DFT results

| Crystal | System | Method | Remark | Result |
|---|---|---|---|---|
| Ir(111), with a quarter layer of O in fcc hollows (2×2) | removal of one surface atom as Ir(g), periodic surface cell, 1.02 nm² in area | rev-vdW-DF2//r²SCAN+rVV10 | not checked against measurements; an upper bound | removal energy (at the easiest site found, with any ligands taken from the surface) 8.60 eV |
| monoclinic hafnium oxide | interstitial H complexed with N at the O position (H_i–N_O), charge +1, spin 1/2, on the O site with 3 Hf at a mean 2.08 Å, about C1 symmetry, nucleus: N with 1 H at 1.03 Å and 3 Hf at 2.17 to 2.50 Å, part of the defect and with the most spin | DD-PBE0 on HSE06 geometries | this charge is never the stable one | isotropic ¹⁴N hyperfine coupling a 22.9 MHz; axial ¹⁴N hyperfine coupling b (A∥ = a + 2b) 36.3 MHz; net spin on the atom (in its Voronoi cell) 0.709 electrons |